Calculated properties

Calculations on Rb2Mg(TeO3)2 (space group R-3m) with r2SCAN+rVV10 yield a magnetic moment of 0.00 μB per atom.

With hybrid DFT (HSE06), we obtain for Tl2Ag2HfSe4 (space group P42/nnm) a computed E_gap of 1.95 eV.

Calculations on RbNb3O2N4 (space group Immm) with DFT (r2SCAN) yield a density of 4.86 g/cm^3, a signed distance to the hull of all other phases (positive above) of 23 meV per atom and a cohesive energy of 6.08 eV per atom.

With PBEsol+U+V (U and V by linear response), we obtain for hexagonal FeInO3 (element: Fe) a PBEsol+U+V band gap of 1.82 eV.

Calculations on CuKS4Y2 (space group Cmcm, No. 63) with hybrid DFT (HSE06) yield a computed minimum direct energy gap of 2.08 eV.

Calculations on KO2Pr (space group R-3m, No. 166) with r2SCAN+rVV10 yield an E_form of -2.86 eV per atom.

Calculations on Bi3BrO4 (space group P4/mmm, No. 123) with hybrid DFT (HSE06) yield a computed E_gap of 1.96 eV.

With r2SCAN+rVV10, we obtain for Li2Mn2OS2 (space group I4/mmm) a density of 3.24 g/cm^3, a signed distance to the hull of all other phases (positive above) of 77 meV per atom and a cohesive energy of 4.18 eV per atom.